First-principles data

At the mBJ level, YScAl2N4 (space group C2/m) (remark: doubtful) shows an electron effective mass of 0.44 mₑ.
According to revTPSS, Zr3S2Se4 (space group P3m1) has an electron effective mass of 0.52 mₑ.
According to DFT (r2SCAN), MgCu2GeTe4 (space group I-42m) (remark: doubtful) has an electron effective mass of 0.29 mₑ.
According to HISS, SrAlGaPo4 (space group I222) has an electron effective mass of 0.22 mₑ.
According to revTPSS, ScGaAl3N5 (space group Imm2) has an electron effective mass of 0.48 mₑ.
According to WC, Mg2BN2Cl (space group C2/c) has an electron effective mass of 0.37 mₑ.
According to WC, Al3As2Sb (space group I-4m2) (remark: doubtful) has an electron effective mass of 0.12 mₑ.
At the DFT (LDA) level, HfTi2O6 (space group Cm) (remark: doubtful) shows an electron effective mass of 1.68 mₑ.
According to mTASK, Mg5HgO6 (space group P-3m1) has an electron effective mass of 0.85 mₑ.
At the HISS level, Sr3PBr3 (space group Pm-3m) shows an electron effective mass of 0.41 mₑ.
According to AM05, InGaV2O8 (space group C2/m) has an electron effective mass of 2.61 mₑ.
At the mBEEF level, SrGaAlTe2S2 (space group Pnc2) shows an electron effective mass of 0.42 mₑ.
At the DFT (r2SCAN) level, CsBa2F5 (space group I4/mmm) shows an electron effective mass of 0.50 mₑ.
At the DFT-PBEsol level, CdBe3S3Se (space group Pmm2) shows an electron effective mass of 0.38 mₑ.
At the HISS level, Fr2MnCl6 (space group Fm-3m) shows an electron effective mass of 1.20 mₑ.
At the DFT-PBEsol level, RaSrMgMoO6 (space group F-43m) shows an electron effective mass of 1.01 mₑ.
According to r2SCAN+D4, Ca2ZnO3 (space group Cc) has an electron effective mass of 0.41 mₑ.
According to DFT (r2SCAN), RbLi2InBrCl5 (space group P1) has an electron effective mass of 0.86 mₑ.
According to r2SCAN+D4, Ca2SeH2 (space group P-3m1) has an electron effective mass of 0.58 mₑ.
At the DFT (r2SCAN) level, FrCsTiCl6 (space group F-43m) shows an electron effective mass of 3.13 mₑ.
According to DFT-PBEsol, ZnHfN2 (space group R-3m) has an electron effective mass of 0.57 mₑ.
According to GLLB-SC, MgZnGe2As4 (space group I-4) has an electron effective mass of 0.06 mₑ.
At the DFT-PBEsol level, NaAgCdSnS4 (space group I-4) shows an electron effective mass of 0.17 mₑ.
At the DFT (r2SCAN) level, KRb2InF4 (space group Pm) shows an electron effective mass of 0.86 mₑ.
At the BEEF-vdW level, ordered MgS0.2Se0.8 (space group I4/mmm) (remark: doubtful) shows an electron effective mass of 0.30 mₑ.
According to r2SCAN+D3(BJ)-ATM, CdZrO3 (space group Pnma) has an electron effective mass of 0.37 mₑ.
At the hybrid DFT (HSE06) level, KBC (space group P6_3/mmc) shows an electron effective mass of 0.30 mₑ.
According to DFT (r2SCAN), LiBrF2 (space group P6_3/mmc) has an electron effective mass of 0.84 mₑ.
At the MVS level, SrZnB2O5 (space group C2) shows an electron effective mass of 0.51 mₑ.
At the hybrid DFT (HSE06) level, Hg2Zn3Se2Te3 (space group R3m) (remark: doubtful: the gap is so narrow that the bands may be inverted) shows an electron effective mass of 0.05 mₑ.
According to DFT (r2SCAN), Ca3La3As2PS3 (space group Cm) (remark: doubtful) has an electron effective mass of 0.36 mₑ.
At the r2SCAN+D3(BJ) level, In2Te5(I) (space group Cc) shows an electron effective mass of 0.33 mₑ.